Computed values

We ran ωB97M-V//r²SCAN+rVV10 on the reaction N-AlCl2* + NH3 + NH3 → N-AlCl(NH2)* + NH3·HCl (co-reactant's ligand exchange; following N-H* + AlCl3 → N-AlCl2* + HCl; the grafted Al is bonded to one N and two NH2 of the surface) on β-Si3N4(0001) with 6.0 NH2 and 6.0 NH per nm² (1.50 nm² cell) (remark: not checked against measurements; other bonds change too) and found that its E_rxn with the gaseous product still adsorbed, relative to the separated reactants is -0.42 eV.
We ran optB88-vdW//rev-vdW-DF2 on the reaction CH3CHCH2N(CH3)CH3* → CH3N(CH3)CH2CHCH2* + H* on Al/Cu-terminated θ-CuAl2(101) (remark: not checked against measurements) and found that its reaction energy with each species adsorbed separately is 0.33 eV.
We ran optB88-vdW//rev-vdW-DF2 on the TiSi2(131) surface step CH3CHCH2(ad) → CH3CHCH(ad) + H(ad) (Strukturbericht C54, Si/Ti-terminated, cell edges a < b < c) (remark: not checked against measurements) and found that its reaction energy with each species adsorbed separately is -0.04 eV.
When the surface reaction CH3CH(CH2)NCHCH_ads → CH3CH(CH)NCHCH_ads + H_ads on NiSi(010) terminated by both Ni and Si atoms (axis convention b < a < c) is calculated with rev-vdW-DF2 (remark: not checked against measurements), the reaction energy with each species adsorbed separately is 0.51 eV.